Calculations on a neutral Sb vacancy (4-fold site) in Sr2Ir4GeSb3 (space group P-4m2) (30-atom cell, from the pure elements) with DFT (PBEsol) yield an E_f of 1.61 eV. With DFT (r2SCAN), we obtain for a neutral F interstitial in CsSnGaF6 (space group P1) (27-atom cell, from the pure elements) (remark: doubtful: it includes the strain energy of another functional's geometry) an E_f of -2.01 eV. With DFT (r2SCAN), we obtain for the neutral Va_{Sn} defect (next to 3 Ge and 1 Sn) in Ge7 Si2 Sn3 (space group C2, #5) (36-atom cell, from the pure elements) an E_f of 1.46 eV. Calculations on the neutral Va_{Ga} defect (site 3 of 4) in Ga9 Y1 Zr2 (space group P4/mmm, #123) (24-atom cell, from the pure elements) with DFT (r2SCAN) yield an E_f of 0.64 eV. Calculations on the neutral Ag_{P} defect (site 1 of 3) in Ag1 Cu3 P4 Sr2 (space group P-4m2, #115) (30-atom cell, from the pure elements) with DFT (PBEsol) yield an E_f of 0.57 eV. With mBEEF, we obtain for the neutral Va_{Pb} defect in Hf1 O3 Pb1 (space group Ima2, #46) (30-atom cell, from the pure elements) (remark: doubtful: it includes the strain energy of another functional's geometry) an E_f of 3.61 eV. With DFT (r2SCAN), we obtain for the neutral Va_{Te} defect (site 1 of 7) in ordered ZnSe₀.₁₂₅Te₀.₈₇₅ (space group P3m1, #156) (48-atom cell, from the pure elements) an E_f of 3.58 eV. With hybrid DFT (HSE06), we obtain for a neutral Sr-on-Ca antisite in Na3Sr2CaSb2Bi (space group Amm2) (36-atom cell, from the pure elements) (remark: doubtful: it includes the strain energy of another functional's geometry) an E_f of -0.20 eV. Calculations on the neutral Ge_{Ca} defect in Ba1 Ca1 Ge1 S4 (space group P2₁/m, #11) (56-atom cell, from the pure elements) with DFT (PBEsol) yield an E_f of 4.16 eV. Calculations on the neutral Va_{I} defect (site 3 of 3) in Cl1 I2 Zr1 (space group Amm2, #38) (32-atom cell, from the pure elements) with PET-MAD-S 1.6+D3(BJ) (machine-learned potential) yield an E_f of 3.31 eV. With DFT (LDA), we obtain for the neutral Va_{Mg} defect (site 1 of 2) in C1 Mg1 O3 (space group P321, #150) (45-atom cell, from the pure elements) (remark: doubtful: it includes the strain energy of another functional's geometry) an E_f of 9.33 eV. With SevenNet-l3i5 (machine-learned potential), we obtain for the neutral Va_{Mg} defect (next to 4 Mg and 12 Zn) in Ca1 Mg3 Zn8 (space group Cm, #8) (36-atom cell, from the pure elements) an E_f of 0.89 eV. With DFT (PBEsol), we obtain for the neutral Va_{In} defect in Au7 In2 Mn1 Sb2 (space group I4/mmm, #139) (24-atom cell, from the pure elements) (remark: not the ground state) an E_f of 1.35 eV. With HSE06+D3(BJ), we obtain for a neutral Nb-on-I antisite in NbVI6 (space group P-31m) (24-atom cell, from the pure elements) (remark: doubtful: it includes the strain energy of another functional's geometry) an E_f of 4.89 eV. With DFT (r2SCAN), we obtain for the neutral Va_{Pd} defect (next to 4 Co, 4 Fe and 4 Pd) in Co3 Fe2 Pd3 (space group P-4m2, #115) (32-atom cell, from the pure elements) an E_f of 1.92 eV. With DFT (PBEsol), we obtain for the neutral Hᵢ defect in Sn1 Te4 Y5 (space group I4/m, #87) (30-atom cell, from the pure elements) an E_f of 0.20 eV. With DFT (PBEsol), we obtain for the neutral Bᵢ defect in Sn1 Y6 Zn5 (space group Immm, #71) (24-atom cell, from the pure elements) an E_f of 0.83 eV. Calculations on the neutral Va_{B} defect (site 1 of 2) in Al3 As5 B2 (space group R3m, #160) (70-atom cell, from the pure elements) with DFT (r2SCAN) (remark: doubtful: the cells may differ in a second way, such as a distortion that only some of them made, so their differences needn't come from the stated change) yield an E_f of 1.20 eV. Calculations on the neutral Va_{Al} defect (site 4 of 8) in Al8 As5 P1 Sb2 (space group Cm, #8) (32-atom cell, from the pure elements) with DFT (r2SCAN) (remark: doubtful) yield an E_f of 3.54 eV. With vdW-DF-cx, we obtain for the neutral Nᵢ defect in Fe6 Ga1 Ge1 (space group P-6m2, #187) (24-atom cell, from the pure elements) (remark: doubtful: it includes the strain energy of another functional's geometry) an E_f of -0.63 eV. With DFT (PBEsol), we obtain for a neutral Mg-on-Hf antisite in Mg2HfO4 (space group I41/amd) (28-atom cell, from the pure elements) (remark: doubtful: two programs disagree under PBEsol) an E_f of 7.87 eV. With DFT (LDA), we obtain for a neutral O interstitial in MgScZr (space group P4/nmm) (24-atom cell, from the pure elements) (remark: doubtful: it includes the strain energy of another functional's geometry) an E_f of -6.41 eV. With MACE-MPA-0 (machine-learned potential), we obtain for the neutral Va_{Si} defect (next to 3 Mn, 1 Si and 5 Y) in Mn1 Si2 Y2 (space group C2/m, #12) (30-atom cell, from the pure elements) an E_f of 2.94 eV. Calculations on the neutral Va_{O} defect (3-fold site) in Ni1 O4 V1 (space group C2/c, #15) (36-atom cell, from the pure elements) with r2SCAN-L (remark: doubtful: it includes the strain energy of another functional's geometry) yield an E_f of 0.96 eV.